Calculated properties

## GaN, As-Zn pair (As_N–Zn_Ga), charge 0, spin 1/2, about Cs symmetry, nucleus: Ga with 4 N at 1.93 to 1.95 Å, 5.0 Å from the atom with the most spin, mean of 2 alike
DD-PBE0 on HSE06 geometries results
CQ(⁶⁹Ga): -5.30 MHz
net spin within the atom's Voronoi cell: 0.003 electrons

## beta-Ga2O3 [C2/m, monoclinic], Ti dopant on a Ga site (Ti_Ga), charge 0, spin 1/2, on the Ga site with 6 O at a mean 2.00 Å, about Cs symmetry, nucleus: Ga with 4 O at 1.83 to 1.87 Å, 3.32 Å from the atom with the most spin
HSE results
CQ(⁶⁹Ga): 15.8 MHz
asymmetry parameter η: 0.49
net spin within the atom's Voronoi cell: 0.000 electrons